First-principles data

C1 Mo1 (P-6m2), diffusion of interstitial W by RPBE on r²SCAN geometries (remark: not checked against measurements) → migration barrier in all three dimensions 3.55 eV, transition-state solution energy of W, highest saddle, vs. elemental bulk W 12.23 eV, relative energy of the true interstitial configuration, referenced to the most stable configuration with the atom on a host site 0.67 eV, activation energy for migration as a true interstitial, with no stop on a host atom's site 2.93 eV
TiSi2 (Cmcm), Ni migration by the interstitial mechanism, axes a < c < b by PBEsol on r²SCAN geometries (remark: not checked against measurements) → migration energy in the (010) plane 3.28 eV, upper-bound activation energy for migration in three dimensions 3.68 eV, transition-state solution energy of Ni, highest saddle, vs. elemental bulk Ni 3.30 eV
Al3 Ni2 (P-3m1), Nb diffusing by the vacancy mechanism, substituting for Ni, as a complex with a vacant Ni site by optB86b-vdW on r²SCAN geometries (remark: not checked against measurements; an upper bound; activation energies built on it missed their lab check) → migration energy in the (001) plane 2.21 eV, upper-bound activation energy for migration in three dimensions 2.64 eV, highest transition-state energy among the impurity hops, referenced to the ground-state impurity–vacancy complex 1.99 eV
diffusion of the pair of substitutional C and a vacancy on N sites in bulk WC-type TaN by RPBE (remark: not checked against measurements) → diffusion barrier 3.98 eV